| Compound | System | Theory | Remark | Result |
|---|---|---|---|---|
| rupture of the silicon–carbon bond of the low-k organosilicate model compound Si(CH3)(OH)2-CH3 by the OH⁻ anion in an aqueous medium | associative pathway, 3 additional explicit waters, etchant concentration 1 mol/L | ωB97M-V/SMD//B3LYP-D4 | this method missed its lab check | complexation free energy at 25 °C (reactant complex minus separated reactants) -0.1 kJ/mol; ΔG‡(TS1) vs. separated reactants (Si–O formation, 25 °C) 64.5 kJ/mol; ΔG(separated reactants → intermediate adduct) at 25 °C 54.6 kJ/mol; ΔG‡(TS2) with respect to the separated reactants for Si–C scission with H transfer at 25 °C 132.7 kJ/mol; relative Gibbs energy of the post-reaction complex (25 °C, separated reactants as zero) -95.7 kJ/mol |
| H3O⁺-assisted cleavage of the Mo–N bond in MoO2(OH)-NHMoO2OH (a model cluster for the oxidized molybdenum nitride surface) by HF in water | route starting with metal binding of the new group, in 1 M pre-associated etchant with 3 extra explicit solvent waters | r2SCAN-D4/SMD//B3LYP-D4 | this method missed its lab check; includes the metal's uptake of water; the metal may hold too few waters; forms with a further bridge, which can be much lower, were left out | complexation free energy at 25 °C (reactant complex minus separated reactants) 0.2 kJ/mol; ΔG‡(TS1) vs. separated reactants (Mo–F formation + H transfer, 25 °C) 11.8 kJ/mol; intermediate free energy referenced to the free reactants (bond not yet broken, entering group other than water bonded to the metal, 25 °C) -37.1 kJ/mol; Gibbs free energy change ΔG on going from the separated reactants to the second TS (Mo–N scission) at 25 °C -9.8 kJ/mol; relative Gibbs energy of the post-reaction complex (25 °C, separated reactants as zero) -98.9 kJ/mol |
| aqueous cleavage of the Si-O bond of SiF-O at a corner of the cube Si8O12, whose other corners bear H (a cluster model of SiO2) by acid hydrolysis with H3O⁺ | associative pathway, 3 additional explicit waters, etchant concentration 1 mol/L | ωB97M-V/C-PCM//B3LYP-D4 | this method missed its lab check; probably too high, as the hydronium must stay beside the bond | complexation free energy at 25 °C (reactant complex minus separated reactants) 47.5 kJ/mol; ΔG‡(TS1) vs. separated reactants (Si–O formation, 25 °C) 110.2 kJ/mol; ΔG(separated reactants → intermediate adduct) at 25 °C 108.5 kJ/mol; free energy at 25 °C of the transition state TS2 for Si–O cleavage with 2-fold H transfer relative to the reactants at infinite separation 109.3 kJ/mol; relative Gibbs energy of the post-reaction complex (25 °C, separated reactants as zero) 55.9 kJ/mol |
| Sn–N bond cleavage in SnF3-NHSn(OH)3 (a cluster model of an oxidized tin nitride surface) by HCl in aqueous solution | route starting with metal binding of the new group, in 1 M pre-associated etchant with 3 extra explicit solvent waters | ωB97M-V/SMD//B3LYP-D4 | this method missed its lab check; includes the metal's uptake of water; the metal may hold too few waters; forms with a further bridge, which can be much lower, were left out | complexation free energy at 25 °C (reactant complex minus separated reactants) -159.7 kJ/mol; ΔG‡(TS1) vs. separated reactants (Sn–Cl formation, 25 °C) -126.6 kJ/mol; intermediate free energy referenced to the free reactants (bond not yet broken, entering group other than water bonded to the metal, 25 °C) -214.6 kJ/mol; relative Gibbs energy of the post-reaction complex (25 °C, separated reactants as zero) -213.6 kJ/mol |
| the aqueous cleavage of the Si-Si bond of Si(SiH3)2(OH)-SiH3 (a cluster model of silicon) by water (helped by NH3) | 3 further explicit waters, etchant at 1 mol/L, direct path with no adduct | PBE0-D3(BJ)/SMD//B3LYP-D4 | this method missed its lab check | complexation free energy at 25 °C (reactant complex minus separated reactants) 8.0 kJ/mol; G_TS1 − ΣG(isolated reactants) at 25 °C (forming Si–O and breaking Si–Si with H transfer) 60.9 kJ/mol; G(intermediate) − G(separated reactants) at 25 °C (bond broken, new group on the center) 43.0 kJ/mol; ΔG of TS2 vs. separated reactants (H transfer, 25 °C) 40.6 kJ/mol; relative Gibbs energy of the post-reaction complex (25 °C, separated reactants as zero) -59.4 kJ/mol |
| Ti-N bond-breaking reaction in wet etching of an oxidized titanium nitride surface (modeled as the cluster TiF3-NHTi(OH)3) by aqueous OH⁻ | hydrolysis reaction, 3 additional explicit waters, etchant concentration 1 mol/L | ωB97M-V/C-PCM//B3LYP-D4 | this method missed its lab check; includes the metal's uptake of water; the metal may hold too few waters; forms with a further bridge, which can be much lower, were left out | complexation free energy at 25 °C (reactant complex minus separated reactants) -157.3 kJ/mol; relative Gibbs energy of the post-reaction complex (25 °C, separated reactants as zero) -206.5 kJ/mol |
| wet-etch step in which HF in water breaks the Zr-O bond of the ZrO2 cluster model Zr(OH)3-OZr(OH)3 | 2 extra explicit H2O, [etchant] = 1 M, incoming ligand coordinates to the metal first | ωB97M-V/C-PCM//B3LYP-D4 | this method missed its lab check; includes the metal's uptake of water; the metal may hold too few waters; forms with a further bridge, which can be much lower, were left out | complexation free energy at 25 °C (reactant complex minus separated reactants) -62.9 kJ/mol; ΔG‡(TS1) vs. separated reactants (Zr–F formation, 25 °C) -47.7 kJ/mol; ΔG for forming the first intermediate, with the bond unbroken and a new non-water ligand on the metal, from the separate reactants at 25 °C -132.5 kJ/mol; ΔG of TS2 vs. separated reactants (H transfer, 25 °C) -75.8 kJ/mol; ΔG(IM2) relative to isolated reactants (bond unbroken, new metal-bound group other than H₂O, T = 25 °C) -142.5 kJ/mol; Gibbs free energy of TS3 (Zr-O bond cleavage) relative to the separated reactants at 25 °C -68.8 kJ/mol |
| aqueous cleavage of the Si-H bond of SiH-H on an edge of a ten-atom cage cut from silicon and capped with H, as on a (100) face (a cluster model of silicon) by water (helped by H3PO4) | 3 extra explicit H2O, [etchant] = 1 M, direct route, no adduct | PBE0-D3(BJ)/SMD//B3LYP-D4 | this method missed its lab check | complexation free energy at 25 °C (reactant complex minus separated reactants) 22.3 kJ/mol; free energy barrier measured from the isolated reactants at 25 °C for forming Si–O and breaking Si–H with 4 H transfers 131.6 kJ/mol; relative Gibbs energy of the post-reaction complex (25 °C, separated reactants as zero) -13.0 kJ/mol |